Computed values

Cs3RbSe2 (space group I-42d) was studied in HISS+SOC (remark: doubtful: it includes the strain energy of another functional's geometry), where its energy difference ΔE with respect to the P-4m2 ordered configuration equals -1.060 meV atom⁻¹.
Within PBEsol, PtS (space group P42/mmc) (-1.5% biaxial strain in the (001) plane) (remark: without LO-TO splitting) is found to have a highest phonon wavenumber at q = 0 (without LO–TO splitting) of 480 1/cm.